{"compound": "Li2BrI(0 1 0) slab", "space_group": "Cm", "system": "film 6.5 angstroms in thickness", "method": "r2SCAN", "E_surf [J/m2]": 0.2}
{"compound": "SrNi4In2", "space_group": "I4/mcm", "system": "(100) surface, 7.8 Å film", "method": "vdW-DF-cx", "remark": "doubtful: it includes the strain energy of another functional's geometry", "E_surf [J/m2]": 1.5}
{"compound": "Pb3SnSe4(0 1 0) slab", "space_group": "C2/m", "system": "film 4.3 angstroms in thickness", "method": "LDA", "remark": "doubtful: it includes the strain energy of another functional's geometry", "E_surf [J/m2]": 0.3}
{"compound": "ScPd4Au3(1 0 0) slab", "space_group": "I4/mmm", "system": "film 6.1 angstroms in thickness", "method": "r2SCAN", "E_surf [J/m2]": 1.5}
{"compound": "Mg2CdHgSe4", "space_group": "P3m1", "system": "(11-20) surface, 8.6 Å film", "method": "MACE-MPA-0 (machine-learned potential)", "E_surf [J/m2]": 0.3}
{"compound": "stannite CuZn2InS4", "space_group": "I-42m", "system": "(100) surface, 10.8 Å film", "method": "r2SCAN+D3(BJ)-ATM+SOC", "remark": "doubtful: it includes the strain energy of another functional's geometry", "E_surf [J/m2]": 1.2}
{"compound": "Ga4BAs4Sb", "space_group": "R3m", "system": "(11-20) surface, 5.9 Å film", "method": "HISS", "remark": "doubtful: it includes the strain energy of another functional's geometry", "E_surf [J/m2]": 0.5}
{"compound": "Pd3ZnIn2", "space_group": "P4/mmm", "system": "(110) surface, 11.2 Å film", "method": "r2SCAN+SOC", "remark": "doubtful: it includes the strain energy of another functional's geometry", "E_surf [J/m2]": 1.0}
{"compound": "CaBi2O4(0 1 0) slab", "space_group": "Fdd2", "system": "film 6.0 angstroms in thickness", "method": "SOGGA", "remark": "doubtful: it includes the strain energy of another functional's geometry", "E_surf [J/m2]": 0.5}
{"compound": "WCu4Al3(1 1 0) slab", "space_group": "P4/mmm", "system": "film 7.8 angstroms in thickness", "method": "r2SCAN", "E_surf [J/m2]": 1.4}
{"compound": "Ti4CuZn(1 1 0) slab", "space_group": "P4/mmm", "system": "film 6.2 angstroms in thickness", "method": "PBEsol", "E_surf [J/m2]": 2.2}
{"compound": "Ge3Se4(1 1 0) slab", "space_group": "C2/m", "system": "film 7.1 angstroms in thickness", "method": "PBEsol", "E_surf [J/m2]": 0.3}
{"compound": "HfTaSi", "space_group": "P4/nmm", "system": "(100) surface, 11.3 Å film", "method": "WC", "remark": "doubtful: it includes the strain energy of another functional's geometry", "E_surf [J/m2]": 2.6}
{"compound": "Ti6In2O(1 1 1) slab", "space_group": "Fm-3m", "system": "film 9.5 angstroms in thickness", "method": "r2SCAN+rVV10", "E_surf [J/m2]": 2.3}
{"compound": "Pd8Te(1 1 0) slab", "space_group": "I4/mmm", "system": "film 11.7 angstroms in thickness", "method": "PBEsol", "E_surf [J/m2]": 1.9}
{"compound": "Pt2Ni5(1 0 1) slab", "space_group": "I4/mmm", "system": "film 7.9 angstroms in thickness", "method": "LDA", "remark": "doubtful: it includes the strain energy of another functional's geometry", "E_surf [J/m2]": 2.9}